{"formula": "near-interfacial V_O in an amorphous La₂O₃/HfO₂ bilayer, both layers amorphous", "case": "site in the amorphous La₂O₃ film, 2.3 Å off interface 1, CN = 4 (La)", "xc": "TASK", "remark": "one site in one model; a metastable level in HSE06; includes a wider rearrangement of the stack; a lower structure may be missing; the same calculation in HSE06 missed its lab check", "(+2/+1) charge transition level above the a-La₂O₃ VBM [eV]": 3.43}
{"formula": "an O vacancy near the interface of amorphous La2O3 on amorphous SiO2", "case": "4.0 Å into the amorphous La2O3 from interface 2, at a site bonded to 4 La", "xc": "HISS", "remark": "one site in one model; the glass itself may hold the carrier; the defect moves or rebonds away from this site; not converged with the cell's size; a lower structure may be missing; the same calculation in HSE06 missed its lab check", "(+2/0) charge transition level above the a-La₂O₃ VBM [eV]": 4.81}